First-principles data

1. Cs₂IBr (P4/mmm, tetragonal): GGA-PBE C33 23.87 GPa, C44 3.69 GPa
2. cubic SnTiO₃: GGA-PBEsol mass density 6.006 g/cm^3, average nearest-neighbor distance 2.112 Å, lattice constant a 3.900 Å, mean Sn-site bond distance (CN = 12) 2.758 Å
3. Li₃Pb (Fm3̄m, cubic): GGA-PBEsol lowest zone-center optical phonon frequency (negative if imaginary) 200.6 1/cm
4. CdZn₂S₂Se (I4̄m2, tetragonal): r²SCAN calculated direct gap Eg,dir 1.866 eV
5. MoGeSi (I4mm): DFT-LDA V/N 14 Å³/atom
6. MgCd₂ZnS₄ (P3m1, trigonal), -1.2% axial strain in the [112̄0] direction: PET-MAD-S 1.6 (machine-learned potential) energy relative to the unstrained structure 0.647 meV/atom, stress along the uniaxial loading direction (positive for tension) -0.708 GPa
7. TiTa₂W₃ (P2/m, monoclinic), under biaxial strain of -1.2% in the (100) plane: r²SCAN V/N 16 Å³/atom
8. BiAsSb₆Se₁₂ (Pm, monoclinic): HSE03 (remark: doubtful: the gap is so narrow that the bands may be crossed or inverted) calculated bandgap energy 0.1 eV
9. rutile SnO₂ (P4₂/mnm, tetragonal), under biaxial strain of +1% in the (001) plane: DFT-LDA lowest zone-center optical phonon frequency (negative if imaginary) 72.90 1/cm
10. Si (Ia3̄, cubic), under biaxial strain of +1.5% in the (001) plane: PET-MAD-S 1.6 (machine-learned potential) energy relative to the unstrained structure 4.953 meV/atom, half-trace of the in-plane stress tensor (compression negative) 2.810 GPa
11. Sc3Al2GaN6 (C2/m): MACE-MPA-0 (machine-learned potential) E_f -1.3 eV/atom
12. Cd₂PI (R3m, rhombohedral), under biaxial strain of -1.5% in the (0001) plane: DFT-LDA V/N 29 Å³/atom